DFT results

the tetragonal Sc<sub>2</sub>BaO<sub>2</sub> (107) surface (I4/mmm) was studied in r2SCAN+rVV10, where its work function equals 2.82 eV.

Within DFT-r2SCAN, hexagonal Ga<sub>2</sub>AuCuO<sub>4</sub> (P-6m2) is found to have a density of 8.40 g/cm3, an E<sub>compound</sub> − E<sub>competing</sub> phases of 77 meV/atom and an atomisation energy per atom of 4.46 eV atom⁻¹.

Within DFT-HSE06, orthorhombic Sc<sub>2</sub>TeSe<sub>2</sub> (Fddd) is found to have a formation energy per atom of -1.76 eV atom⁻¹.

Within r2SCAN+rVV10, Tl2BaO2 (R-3m) is found to have a calculated energy gap of 1.92 eV.

Within r2SCAN+rVV10, monoclinic WHgO<sub>4</sub> (C2/c) is found to have a Wulff shape elongation of 1.58, an ECS flatness of 1.011, a dominant facet family's share of the equilibrium crystal shape (ECS) area of 43 %, a weighted surface energy of the Wulff shape of 0.67 J/m2, a formation energy of a 5 nm nanoparticle of -1.664 eV atom⁻¹ and a Wadell sphericity of the Wulff polyhedron of 0.89.

the trigonal InTiHfN (01-11) surface (P-3m1) was studied in r2SCAN+rVV10, where its E<sub>surf</sub> equals 1.87 J/m2.

perovskite-type YRh3B (Pm-3m) was studied in DFT-r2SCAN, where its modulus of rigidity equals 93 GPa and its elastic modulus equals 240 GPa.

orthorhombic ZnMg<sub>2</sub>O<sub>3</sub> (Cmcm) was studied in DFT-HSE06, where its calculated direct gap E<sub>g</sub>^dir equals 4.48 eV, its density equals 4.03 g/cm3 and its E<sub>compound</sub> − E<sub>competing</sub> phases equals 55 meV/atom.

hexagonal InIrGd (P-62m) was studied in DFT-r2SCAN (remark: the magnetic order is undecided), where its largest local moment equals 7.08 μ_B, its μ<sub>0M</sub> equals 0.00 T, its magnitude of the spin polarisation of the Fermi-level density of states equals 0.00 % and its min(E<sub>non</sub>-FM) − E<sub>FM</sub> equals -4 meV per magnetic atom.

The (101) surface of ZnIn2Te4 (I-4) was studied in DFT-r2SCAN, where its E<sub>surf</sub> equals 0.35 J/m2.

MgV3O6 (C2/m) was studied in DFT-HSE06, where its calculated energy gap equals 1.75 eV.

tetragonal Ta<sub>7</sub>Rh<sub>8</sub>Sr<sub>16</sub>PO<sub>48</sub> (I4/m) was studied in r2SCANh, where its formation energy per atom equals -2.71 eV atom⁻¹.

An interstitial boron atom (B<sub>i</sub>) in orthorhombic NiScP (Pnma) was studied in DFT-r2SCAN, where its binding energy E<sub>b</sub> of one inserted B atom equals -2.61 eV, its relaxation volume of one B interstitial equals 13.1 Å^3 and its M<sub>tot</sub>(host cell + one B atom) − M<sub>tot</sub>(host cell) equals 0.00 μ_B.

Within DFT (LDA), NbPdSi (Pnma) is found to have a net magnetization of 0.00 μB/atom.

The (010) surface of Nb3N (Pnma) was studied in DFT (LDA), where its work function equals 4.04 eV.

the tetragonal Zr<sub>4</sub>ScN<sub>5</sub> (001) surface (I4/m) was studied in RPBE, where its RPBE molecular adsorption energy of H<sub>2</sub>O equals -0.30 eV.

Within r2SCAN+rVV10, rankinite (Ca<sub>3</sub>Si<sub>2</sub>O<sub>7</sub>) is found to have a net magnetization of 0.00 μB/atom.

the cubic In<sub>3</sub>Ca (110) surface (Pm-3m) was studied in r2SCAN+rVV10, where its E<sub>surf</sub> equals 0.87 J/m2.

CsCeS2 (R-3m) was studied in DFT-r2SCAN, where its calculated energy gap equals 0.80 eV.

monoclinic Ti<sub>5</sub>ZrC<sub>3</sub> (C2/m) was studied in DFT-r2SCAN, where its net magnetization equals 0.00 μB/atom.

Within r2SCAN+U+rVV10, inverse trirutile Cr<sub>2</sub>TeO<sub>6</sub> is found to have a bulk modulus of 228 GPa.

Within DFT-HSE06, Pm2MgSe4 (Fd-3m) (remark: 4f levels left out) is found to have a calculated energy gap of 1.87 eV.

Within DFT-r2SCAN, Ca2LaIr (Cmcm) is found to have a density of 5.39 g/cm3, an E<sub>compound</sub> − E<sub>competing</sub> phases of -10 meV/atom, an atomisation energy per atom of 4.25 eV atom⁻¹ and an electronic density of states at the Fermi level N(E<sub>F</sub>) of 0.47 per eV per atom.

monoclinic Pt<sub>5</sub>B<sub>2</sub> (C2/c) was studied in r2SCAN+rVV10, where its lowest optical phonon frequency at Γ equals 53 cm^-1 and its highest zone-centre vibrational wavenumber excluding the longitudinal-optical (LO) shift equals 623 cm^-1.

Within DFT-r2SCAN, tetragonal SnZrY (I4/mmm) is found to have a largest local moment of 0.67 μ_B, a μ<sub>0M</sub> of 0.22 T, a magnitude of the spin polarisation of the Fermi-level density of states of 12 % and a min(E<sub>non</sub>-FM) − E<sub>FM</sub> of 21 meV per magnetic atom.

Measurements on TiCu (amorphous) find a Young's modulus of 96.7 GPa (293 K). γ-TiCu (P4/nmm) was studied in DFT-r2SCAN, where its modulus of rigidity equals 67 GPa and its elastic modulus equals 174 GPa.

Within DFT-r2SCAN, tetragonal ordered InSb<sub>0.5</sub>P<sub>0.5</sub> (I-42d) is found to have an atomic volume of 30.1 Å3/atom.

Within DFT-r2SCAN, the tetragonal La<sub>2</sub>PbO<sub>2</sub> (103) surface (I4/mmm) is found to have a work function of 2.93 eV.

defect chalcopyrite In<sub>2</sub>HgSe<sub>4</sub> was studied in the study of doping limits (r2SCAN+rVV10, against HSE06's band edges), where its upper limit of the Fermi level under n-type doping, measured down from the CBM equals -0.41 eV and its p-type pinning level E<sub>pin</sub> − E<sub>VBM</sub> equals 0.73 eV.

monoclinic YSrF<sub>5</sub> (C2/c) was studied in DFT-r2SCAN, where its bulk modulus equals 83 GPa.

In experiments on WTaRbO6 (Fd-3m), the band gap is 3.8 eV (powder). orthorhombic WTaRbO<sub>6</sub> (Imma) was studied in DD-r2SCANH with spin-orbit coupling, where its calculated energy gap equals 4.81 eV.

Within r2SCAN+rVV10, rhombohedral NiMgLa<sub>2</sub>O<sub>6</sub> (R-3) is found to have a bulk modulus of 174 GPa.